{"compound": "gaseous GeMe3(CF3)", "system": "name: trimethyl(trifluoromethyl)germane", "method": "ωB97X-D3(BJ)", "shortest center-to-ligand Ge-C distance [Å]": 1.942, "maximum Ge–C distance (central atom to ligand) [Å]": 2.009, "smallest C–Ge–C bond angle [deg]": 106, "largest angle subtended at Ge by two C atoms [deg]": 113}
{"compound": "gaseous Ge(allyl)Cl3⁺", "system": "doublet, cation of: (allyl)trichlorogermane", "method": "ωB97X-D3(BJ)", "shortest center-to-ligand Ge-C distance [Å]": 2.100, "maximum Ge–C distance (central atom to ligand) [Å]": 3.566, "Ge–Cl distance (center to ligand) [Å]": 2.090, "smallest Cl–Ge–Cl bond angle [deg]": 113, "largest angle subtended at Ge by two Cl atoms [deg]": 114, "smallest Cl-Ge-allyl angle [degrees]": 86}
{"compound": "gaseous GeMe2(OH)2⁺", "system": "doublet, cation of: dihydroxydimethylgermane", "method": "ωB97X-D3(BJ)", "shortest center-to-ligand Ge-C distance [Å]": 1.916, "maximum Ge–C distance (central atom to ligand) [Å]": 2.254, "Ge–O distance (center to ligand) [Å]": 1.724, "θ_C-Ge-C [deg]": 102, "smallest ∠(C–Ge–O) [deg]": 98, "widest angle at germanium between Ge–C and Ge–O bonds [deg]": 125}
{"compound": "gaseous GeMe(CF3)", "system": "name: methyl(trifluoromethyl)germanium", "method": "ωB97X-D3(BJ)", "shortest center-to-ligand Ge-C distance [Å]": 1.972, "maximum Ge–C distance (central atom to ligand) [Å]": 2.066, "θ_C-Ge-C [deg]": 92}
{"compound": "gaseous GeMe3(OCH2CF3)⁺", "system": "doublet, cation of: trimethyl(2,2,2-trifluoroethoxy)germane", "method": "ωB97X-D3(BJ)", "shortest center-to-ligand Ge-C distance [Å]": 1.916, "maximum Ge–C distance (central atom to ligand) [Å]": 2.266, "interatomic distance d(Ge-O) [Å]": 1.745, "smallest C–Ge–C bond angle [deg]": 97, "largest angle subtended at Ge by two C atoms [deg]": 126, "smallest ∠(C–Ge–O) [deg]": 98}
{"compound": "gaseous GeMe3(OiPr)", "system": "name: isopropoxytrimethylgermane", "method": "ωB97X-D3(BJ)", "shortest center-to-ligand Ge-C distance [Å]": 1.938, "maximum Ge–C distance (central atom to ligand) [Å]": 1.949, "interatomic distance d(Ge-O) [Å]": 1.791, "smallest C–Ge–C bond angle [deg]": 111, "largest angle subtended at Ge by two C atoms [deg]": 112, "smallest ∠(C–Ge–O) [deg]": 104}
{"compound": "gaseous GeMe3(OMe)", "method": "PBE0-D3(BJ)", "shortest center-to-ligand Ge-C distance [Å]": 1.935, "longest Ge-C bond length, centre to ligand [Å]": 1.947, "coordination bond length Ge-O, central atom to ligand [Å]": 1.792, "q_IAO of the central Ge [e]": 1.22, "net Bader charge on the Ge center [e]": 1.82}
{"compound": "gaseous GeMe2(OMe)", "system": "name: methoxodimethylgermanium", "method": "ωB97X-D3(BJ)", "shortest center-to-ligand Ge-C distance [Å]": 1.955, "maximum Ge–C distance (central atom to ligand) [Å]": 1.967, "interatomic distance d(Ge-O) [Å]": 1.795, "θ_C-Ge-C [deg]": 112, "smallest ∠(C–Ge–O) [deg]": 103, "widest angle at germanium between Ge–C and Ge–O bonds [deg]": 108}
{"compound": "gaseous Ge(allyl)Cl3", "method": "PBE0-D3(BJ)", "shortest center-to-ligand Ge-C distance [Å]": 1.944, "longest Ge-C bond length, centre to ligand [Å]": 3.741, "coordination bond length Ge-Cl, central atom to ligand [Å]": 2.135, "q_IAO of the central Ge [e]": 1.03, "net Bader charge on the Ge center [e]": 1.84}
{"compound": "gaseous Ge(allyl)Me3", "method": "PBE0-D3(BJ)", "shortest center-to-ligand Ge-C distance [Å]": 1.951, "longest Ge-C bond length, centre to ligand [Å]": 3.777, "q_IAO of the central Ge [e]": 1.02, "net Bader charge on the Ge center [e]": 1.60}
{"compound": "gaseous Ge(EtCp)2", "method": "PBE0-D3(BJ)", "shortest center-to-ligand Ge-C distance [Å]": 2.330, "longest Ge-C bond length, centre to ligand [Å]": 2.759, "q_IAO of the central Ge [e]": 0.57, "net Bader charge on the Ge center [e]": 0.89}
{"compound": "gaseous GeMe2(iPr)⁻", "system": "singlet, anion of: isopropyldimethylgermanium", "method": "ωB97X-D3(BJ)", "shortest center-to-ligand Ge-C distance [Å]": 2.041, "maximum Ge–C distance (central atom to ligand) [Å]": 2.049, "smallest C–Ge–C bond angle [deg]": 95, "largest angle subtended at Ge by two C atoms [deg]": 96}
{"compound": "gaseous GeCp(OH)⁺", "system": "doublet, rearranged, cation of: (cyclopentadienyl)(hydroxo)germanium", "method": "ωB97X-D3(BJ)", "closest Ge-C distance [Å]": 2.278, "interatomic distance d(Ge-O) [Å]": 1.751}
{"compound": "gaseous GeMe3Br⁻", "system": "doublet, in loosely held pieces, anion of: bromotrimethylgermane", "method": "ωB97X-D3(BJ)", "remark": "the ion is at best metastable", "closest Ge-C distance [Å]": 1.959, "interatomic distance d(Ge-Br) [Å]": 4.007}
{"compound": "gaseous GeCpCl3", "method": "PBE0-D3(BJ)", "shortest center-to-ligand Ge-C distance [Å]": 1.958, "longest Ge-C bond length, centre to ligand [Å]": 3.584, "shortest center-to-ligand Ge-Cl distance [Å]": 2.123, "longest Ge-Cl bond length, centre to ligand [Å]": 2.138, "q_IAO of the central Ge [e]": 1.04, "net Bader charge on the Ge center [e]": 1.85}
{"compound": "gaseous Ge(iPrCp)2", "method": "PBE0-D3(BJ)", "shortest center-to-ligand Ge-C distance [Å]": 2.315, "longest Ge-C bond length, centre to ligand [Å]": 2.757, "q_IAO of the central Ge [e]": 0.56, "net Bader charge on the Ge center [e]": 0.89}
{"compound": "gaseous GeMe3(NC4H8)", "system": "name: trimethyl(pyrrolidino)germane", "method": "ωB97X-D3(BJ)", "shortest center-to-ligand Ge-C distance [Å]": 1.947, "maximum Ge–C distance (central atom to ligand) [Å]": 1.957, "interatomic distance d(Ge-N) [Å]": 1.849, "smallest C–Ge–C bond angle [deg]": 110, "largest angle subtended at Ge by two C atoms [deg]": 112, "smallest ∠(C–Ge–N) [deg]": 107}